Simulation summary

PET-OMAD-S (machine-learned potential) run on tetragonal Cs2BaPbCl6 (P4/mmm) finished: formation energy per atom = -1.90 eV atom⁻¹
CHGNet 0.3.0 (machine-learned potential) run on tetragonal GeSiO4 (P-42_1m), ε_biax = +2% in the (001) plane, all other strains zero finished: strain energy per atom = 10.07 meV per atom, mean in-plane stress (negative in compression) = 8.364 GPa
MACE-MPA-0 (machine-learned potential) run on rhombohedral AuSbO2 (R-3m) finished: formation energy per atom = -0.74 eV atom⁻¹
PBEsol run on trigonal SrMn2As2 (P-3m1) (remark: not the ground state) finished: magnetic moment = 0.92 μB/atom
r2SCAN run on Nb3WO8 (Cmmm), -1% biaxial strain in the (010) plane finished: D(E) averaged from about 0.4 eV below to about 0.4 eV above E_F = 0.417 states/eV per atom, strain energy per atom = 4.918 meV per atom, mean in-plane stress (negative in compression) = -6.618 GPa
PBEsol run on rhombohedral Zr2CN (R-3m), [11-20] axis strained uniaxially by -1.5% finished: lattice constant a = 3.260 angstrom, lattice parameter c = 16.05 angstrom, ρ = 7.096 g/cc, mean NN distance = 2.294 angstrom, smallest first-neighbour distance of zirconium = 2.292 angstrom, longest Zr bond length in the first coordination shell = 2.321 angstrom
PBEsol run on Mn2SnTiO6 (R3) finished: calculated E_g = 0.86 eV
PBE run on orthorhombic NaLaTi2Se6 (Amm2) finished: cell volume per atom = 25.8 Å³ per atom
PBE run on cubic TlMnLaMoO6 (F-43m), keeping the TlMgLaMoO6 lattice finished: D(E) averaged from about 0.2 eV below to about 0.2 eV above E_F = 0.374 states/eV per atom, DOS spin polarization near E_F = -1.27 %, maximum local spin moment = 3.573 Bohr magnetons
r2SCAN run on orthorhombic PtPdSi2 (Pmn2_1), [010] axis strained uniaxially by -3% finished: calculated E_g = 0.00 eV
PBEsol run on tetragonal HfSnSi2O8 (I-4m2) (remark: doubtful: it includes the strain energy of another functional's geometry) finished: formation energy per atom = -2.76 eV atom⁻¹
PW91 run on tetragonal Fe2CoAl (P4/mmm), +4.5% [110]/[001] shear strain finished: magnetic moment = 1.37 μB/atom
PET-OMat-S (machine-learned potential) run on hexagonal Ti4AlGeC2 (P-6m2) finished: single-crystal elastic constant C44 = 110.6 GPa
LDA+U run on tetragonal BaSrHf2O6 (P4/mmm) (remark: doubtful) finished: directionally averaged hole effective mass (harmonic mean) = 1.197 mₑ
LDA run on orthorhombic Ni3Cu (Cmmm) finished: magnetic moment = 0.31 μB/atom
SevenNet-l3i5 (machine-learned potential) run on Sc2BiAlO6 (P-6m2) finished: formation energy per atom = -2.54 eV atom⁻¹
rev-vdW-DF2 run on monoclinic AlP2N3 (C2/m) finished: formation energy per atom = -0.26 eV atom⁻¹
PBE run on t-hafnium dioxide finished: lowest optical-branch frequency at the BZ center (negative for an imaginary mode) = 51.86 1/cm
PBE run on tetragonal WMoO6 (P4cc), (001) in-plane biaxial strain of -0.5% finished: cell volume per atom = 13.7 Å³ per atom
PET-MAD-S 1.6 (machine-learned potential) run on pre-perovskite lead titanium oxide (I4/m), [001] axis strained uniaxially by -1% finished: strain energy per atom = 0.689 meV per atom, tension-positive uniaxial stress = -1.531 GPa
PBEsol run on monoclinic In2GaN3 (Cm) finished: cell volume per atom = 14.0 Å³ per atom
LDA run on cubic magnesium orthogermanate (Mg2GeO4) (Fd-3m) finished: electron effective mass = 0.32 mₑ
PET-OMat-S (machine-learned potential) run on Sn3Ge4S7 (C2/m) finished: bulk modulus = 45 GPa
PBEsol run on orthorhombic CoNi2Si6 (Immm), (001) in-plane biaxial strain of -1.5% finished: longest Si bond length in the first coordination shell = 2.325 angstrom, strain perpendicular to the (001) plane = 1.172 %